First-principles data

We ran MS-B86bl on a (0001)-oriented Mo2V2W surface in No. 166 (8.9-Å-thick slab) and found that its density of states within about 0.2 eV of the Fermi energy is 0.916 states/eV per atom.
We ran DFT-PBEsol on a (010)-oriented Al3CoCu2Hf2Zr surface in No. 38 (22.3-Å-thick slab) and found that its density of states within about 0.2 eV of the Fermi energy is 0.728 states/eV per atom.
We ran DFT-PBEsol on Fe4Ni5 in I4/mmm and found that its density of states within about 0.2 eV of the Fermi energy is 1.060 states/eV per atom, its spin polarisation near the Fermi level is -68.09 %, its Voigt–Reuss–Hill shear modulus is 75.31 GPa, its Young's modulus (Voigt–Reuss–Hill average) is 201.9 GPa, its elastic modulus C11 is 320.1 GPa and its elastic modulus C12 is 127.2 GPa.
When a (110)-oriented IrSr2 surface in No. 225 (12.6-Å-thick slab) is calculated with DFT (r2SCAN), the density of states within about 0.2 eV of the Fermi energy is 0.908 states/eV per atom.
When the (0001) surface of Fe6Ga in R-3m (11.4 Å film) is calculated with DFT-PBEsol, the density of states within about 0.2 eV of the Fermi energy is 1.018 states/eV per atom, the spin polarisation near the Fermi level is -20.59 % and the largest local magnetic moment (spin contribution) is 2.927 Bohr magnetons.
When a (100)-oriented Bi2OSc4 surface in No. 139 (8.6-Å-thick slab) is calculated with DFT-PBEsol, the density of states within about 0.2 eV of the Fermi energy is 1.150 states/eV per atom.
When a thin film exposing the (110) face of RhTa8 (≈14 Å thick, Ta → Nb substitution at the outermost Ta sites) is calculated with DFT (r2SCAN), the density of states within about 0.2 eV of the Fermi energy is 0.915 states/eV per atom.
When a (001)-oriented Ag4Au surface in No. 139 (10.3-Å-thick slab) is calculated with hybrid DFT (HSE06), the density of states within about 0.2 eV of the Fermi energy is 0.224 states/eV per atom.
We ran r²SCAN+SOC on a (110)-oriented AgCuLa2 surface in No. 123 (13.1-Å-thick slab) and found that its density of states within about 0.2 eV of the Fermi energy is 0.950 states/eV per atom.
We ran r²SCAN+SOC on a (100)-oriented CHf5N4 surface in No. 12 (9.2-Å-thick slab) and found that its density of states within about 0.2 eV of the Fermi energy is 0.253 states/eV per atom.
We ran rMS-RPBEl on CoLaSr in No. 63 and found that its density of states within about 0.2 eV of the Fermi energy is 1.096 states/eV per atom.
We ran hybrid DFT (HSE06) on HfAuN in Pmmn and found that its density of states within about 0.2 eV of the Fermi energy is 0.113 states/eV per atom.
We ran HSEsol on a (110)-oriented ordered CoGa0.8Al0.2 surface in No. 123 (6.0-Å-thick slab) and found that its density of states within about 0.2 eV of the Fermi energy is 0.411 states/eV per atom.
When a (11-20)-oriented AsCSb2Zr4 surface in No. 164 (3.6-Å-thick slab) is calculated with DFT (r2SCAN) (remark: doubtful), the density of states within about 0.2 eV of the Fermi energy is 0.431 states/eV per atom.
We ran DFT (r2SCAN) on a (11-20)-oriented AuNiSn6 surface in No. 148 (12.7-Å-thick slab) and found that its density of states within about 0.2 eV of the Fermi energy is 0.447 states/eV per atom.
When Pt2W in No. 63 is calculated with hybrid DFT (HSE06), the density of states within about 0.2 eV of the Fermi energy is 0.314 states/eV per atom.
When MgScCu2 in Fm-3m is calculated with DFT (r2SCAN), the density of states within about 0.2 eV of the Fermi energy is 0.605 states/eV per atom and the mean Fermi velocity ⟨v_F⟩ is 5.528 10⁵ m/s.
When a (110)-oriented Pd7V5 surface in No. 12 (10.3-Å-thick slab) is calculated with DFT-PBEsol, the density of states within about 0.2 eV of the Fermi energy is 1.151 states/eV per atom.
We ran HSE12s on a (100) film of RuCoNiAl (about 7 Å thick, with Pt for the outermost Al) and found that its density of states within about 0.2 eV of the Fermi energy is 0.222 states/eV per atom, its spin polarisation near the Fermi level is -9.95 % and its largest local magnetic moment (spin contribution) is 2.531 Bohr magnetons.
When a (001) film of RuIr3Co (about 10 Å thick (on the ordered crystal's own axes), with Rh for the outermost Ir) is calculated with DFT (r2SCAN) (remark: doubtful), the density of states within about 0.2 eV of the Fermi energy is 1.101 states/eV per atom, the spin polarisation near the Fermi level is -5.63 % and the largest local magnetic moment (spin contribution) is 1.883 Bohr magnetons.
When a (100)-oriented AuCu2NiSn2 surface in No. 12 (13.0-Å-thick slab) is calculated with vdW-DF2, the density of states within about 0.2 eV of the Fermi energy is 0.435 states/eV per atom.
We ran DFT (r2SCAN) on a thin film exposing the (10-10) face of B6Nb2Y (~14 Å slab cut parallel to {11-20} of the hexagonal parent structure, with Cr occupying the outermost Nb sites) and found that its density of states within about 0.2 eV of the Fermi energy is 0.297 states/eV per atom, its spin polarisation near the Fermi level is -0.16 % and its largest local magnetic moment (spin contribution) is 3.001 Bohr magnetons.
We ran mBEEF on the (111) surface of Ti3Te in Pm-3m (11.8 Å film) and found that its density of states within about 0.2 eV of the Fermi energy is 1.039 states/eV per atom.
When CGa2Mn2Sc2 in No. 12 is calculated with hybrid DFT (HSE06), the density of states within about 0.2 eV of the Fermi energy is 0.223 states/eV per atom.
We ran SG4 on a (100)-oriented O2Sc2Sn surface in No. 139 (3.6-Å-thick slab) and found that its density of states within about 0.2 eV of the Fermi energy is 0.775 states/eV per atom.
When a (001)-oriented Ge2YZn2 surface in No. 63 (7.9-Å-thick slab) is calculated with mBEEF, the density of states within about 0.2 eV of the Fermi energy is 0.497 states/eV per atom.
When a (100)-oriented Mg2SrZn2 surface in No. 139 (11.0-Å-thick slab) is calculated with r²SCAN+rVV10, the density of states within about 0.2 eV of the Fermi energy is 0.556 states/eV per atom.
We ran DFT (r2SCAN) on the (110) surface of SrLaAgIn in F-43m (8.2 Å film) (remark: doubtful) and found that its density of states within about 0.2 eV of the Fermi energy is 0.784 states/eV per atom.
When a (110)-oriented AlLaZn surface in No. 12 (3.9-Å-thick slab) is calculated with r²SCAN+SOC, the density of states within about 0.2 eV of the Fermi energy is 1.197 states/eV per atom.
When a (110)-oriented AgNiPt4 surface in No. 123 (5.8-Å-thick slab) is calculated with PBEsol+SOC (remark: doubtful), the density of states within about 0.2 eV of the Fermi energy is 1.461 states/eV per atom, the largest local magnetic moment (spin contribution) is 0.454 Bohr magnetons and the highest atom-resolved orbital moment m_L in absolute value is 0.063 Bohr magnetons.
When a (10-11)-oriented AgPd4 surface in No. 166 (7.1-Å-thick slab) is calculated with DFT (r2SCAN), the density of states within about 0.2 eV of the Fermi energy is 1.666 states/eV per atom.
When a (110)-oriented AgCa2In surface in No. 225 (10.5-Å-thick slab) is calculated with hybrid DFT (HSE06), the density of states within about 0.2 eV of the Fermi energy is 0.539 states/eV per atom.